With r2SCAN with HSE06 band edges, we obtain for Mn on Sn's site in Ag2MgSnS4 in I-4 (remark: further charges may be stable) a no. of unpaired electrons for defect charge +1 of 2, a no. of unpaired electrons for defect charge 0 of 3, a no. of unpaired electrons for defect charge -1 of 4 and a no. of unpaired electrons for defect charge -2 of 5. Calculations on a manganese dopant on an yttrium site in Ba₂Y₂O₅ in #12 with r2SCAN with HSE06 band edges (remark: further charges may be stable) yield a no. of unpaired electrons for defect charge +2 of 2, a no. of unpaired electrons for defect charge +1 of 3, a no. of unpaired electrons for defect charge 0 of 4 and a no. of unpaired electrons for defect charge -1 of 5. With r2SCAN+rVV10 with HSE06 band edges, we obtain for a sulfur-site vacancy in W₃MoS₈ in #187 (2h (1/3, 2/3, z) site with z = 0.44) a no. of unpaired electrons for defect charge 0 of 0.00 and a no. of unpaired electrons for defect charge -1 of 1. Calculations on Mg on Al's site in Mg2Al2Se5 in P-3m1 with r2SCAN+rVV10 with HSE06 band edges (remark: further charges may be stable) yield a no. of unpaired electrons for defect charge 0 of 1 and a no. of unpaired electrons for defect charge -1 of 0.00. With r2SCAN+rVV10 with HSE06 band edges, we obtain for a nitrogen dopant on a sulfur site in chalcostibite copper antimony disulfide in #62 (Wyckoff site 4c, atomic coordinates 0.12, 0.25, 0.32) (remark: further charges may be stable) a no. of unpaired electrons for defect charge 0 of 1 and a no. of unpaired electrons for defect charge -1 of 0.00. With r2SCAN with HSE06 band edges, we obtain for Li on Mg's site in Mg4Nb2O9 in P-3c1 (site 4d at 1/3 2/3 0.02) (remark: further charges may be stable) a no. of unpaired electrons for defect charge 0 of 1 and a no. of unpaired electrons for defect charge -1 of 0.00. Calculations on a nitrogen dopant on an oxygen site in BaTe₄O₉ in #15 (Wyckoff position 8f (0.01, 0.5, 0.06)) with r2SCAN with HSE06 band edges (remark: further charges may be stable) yield a no. of unpaired electrons for defect charge +3 of 2 and a no. of unpaired electrons for defect charge -1 of 0.00. With r2SCAN with HSE06 band edges, we obtain for Mn on Sc's site in Sc2S3 in Fddd (site 16g at 0.12 0.12 0.04) a no. of unpaired electrons for defect charge +1 of 3, a no. of unpaired electrons for defect charge 0 of 4 and a no. of unpaired electrons for defect charge -1 of 5. Calculations on an oxygen self-interstitial in Pr₄Ga₂O₉ in #14 with r2SCAN with HSE06 band edges yield a no. of unpaired electrons for defect charge +2 of 0.00, a no. of unpaired electrons for defect charge +1 of 1, a no. of unpaired electrons for defect charge 0 of 0.00 and a no. of unpaired electrons for defect charge -2 of 0.00. With r2SCAN with HSE06 band edges, we obtain for Cl on O's site in LiTaO3 in Pnma (site 8d at 0.2 0.6 0.71) (remark: further charges may be stable) a no. of unpaired electrons for defect charge +1 of 0.00 and a no. of unpaired electrons for defect charge 0 of 1. Calculations on a magnesium-site vacancy in Mg₂HgCdSe₄ in #121 with r2SCAN+rVV10 with HSE06 band edges (remark: further charges may be stable) yield a no. of unpaired electrons for defect charge +2 of 0.00, a no. of unpaired electrons for defect charge 0 of 0.00, a no. of unpaired electrons for defect charge -1 of 1 and a no. of unpaired electrons for defect charge -2 of 0.00. With r2SCAN with HSE06 band edges, we obtain for an oxygen self-interstitial in Li₅TlO₄ in #137 a no. of unpaired electrons for defect charge +1 of 1, a no. of unpaired electrons for defect charge 0 of 0.00, a no. of unpaired electrons for defect charge -1 of 1 and a no. of unpaired electrons for defect charge -2 of 0.00. Calculations on an oxygen-site vacancy in inverse spinel magnesium gallate in #91 (8d site (0.01, 0.26, 0.75)) with r2SCAN with HSE06 band edges (remark: further charges may be stable) yield a no. of unpaired electrons for defect charge +2 of 0.00, a no. of unpaired electrons for defect charge +1 of 1 and a no. of unpaired electrons for defect charge 0 of 0.00. With r2SCAN with HSE06 band edges, we obtain for an arsenic dopant on a selenium site in Zr₂N₂Se in #194 a no. of unpaired electrons for defect charge +1 of 0.00, a no. of unpaired electrons for defect charge 0 of 1 and a no. of unpaired electrons for defect charge -1 of 0.00. Calculations on an aluminum dopant on a zirconium site in burpalite (Na₂CaZrSi₂O₇F₂) with r2SCAN with HSE06 band edges (remark: further charges may be stable) yield a no. of unpaired electrons for defect charge 0 of 1 and a no. of unpaired electrons for defect charge -1 of 0.00. With r2SCAN with HSE06 band edges, we obtain for a sodium-site vacancy in sodium triselenide in #62 (remark: further charges may be stable) a no. of unpaired electrons for defect charge 0 of 1 and a no. of unpaired electrons for defect charge -1 of 0.00. Calculations on K on Ba's site in Ba3HfF10 in Cmcm (site 4c at 0 0.11 0.25) with r2SCAN with HSE06 band edges (remark: further charges may be stable) yield a no. of unpaired electrons for defect charge 0 of 1 and a no. of unpaired electrons for defect charge -1 of 0.00. Calculations on a sulfur dopant on a fluorine site in MgAu₂F₈ in #14 (4e (0.43, 0.7, 0.28)) with r2SCAN with HSE06 band edges yield a no. of unpaired electrons for defect charge +1 of 2, a no. of unpaired electrons for defect charge 0 of 1 and a no. of unpaired electrons for defect charge -1 of 0.00. Calculations on a rubidium self-interstitial in rubidium molybdenyl iodate in #33 with r2SCAN with HSE06 band edges (remark: further charges may be stable) yield a no. of unpaired electrons for defect charge +1 of 0.00 and a no. of unpaired electrons for defect charge 0 of 1. Calculations on a strontium-site vacancy in Sr₅CaAl₂O₈F₂ in #42 (8d site (0.17, 0, 0.34)) with r2SCAN with HSE06 band edges (remark: further charges may be stable) yield a no. of unpaired electrons for defect charge 0 of 0.00, a no. of unpaired electrons for defect charge -1 of 1 and a no. of unpaired electrons for defect charge -2 of 0.00. Calculations on a potassium dopant on a barium site in Ruddlesden–Popper Ba₃Zr₂O₇ (4e (0, 0, 0.19)) with r2SCAN with HSE06 band edges yield a no. of unpaired electrons for defect charge +1 of 0.00, a no. of unpaired electrons for defect charge 0 of 1 and a no. of unpaired electrons for defect charge -1 of 0.00. Calculations on a cobalt dopant on a silicon site in Si₂(CN₂)N₂ in #41 with r2SCAN with HSE06 band edges (remark: further charges may be stable) yield a no. of unpaired electrons for defect charge +1 of 0.00, a no. of unpaired electrons for defect charge 0 of 5, a no. of unpaired electrons for defect charge -1 of 4 and a no. of unpaired electrons for defect charge -2 of 3. Calculations on a tantalum dopant on a molybdenum site in barium trimolybdate in #14 (4e (0.33, 0.65, 0.63)) with r2SCAN with HSE06 band edges (remark: further charges may be stable) yield a no. of unpaired electrons for defect charge +2 of 1, a no. of unpaired electrons for defect charge +1 of 0.00 and a no. of unpaired electrons for defect charge -1 of 0.00. Calculations on a barium dopant on a cesium site in Cs₃ZnH₅ in #140 (Wyckoff site 8h, x = 0.18, y = 0.68, z = 0) with r2SCAN with HSE06 band edges (remark: further charges may be stable) yield a no. of unpaired electrons for defect charge +1 of 0.00 and a no. of unpaired electrons for defect charge 0 of 1.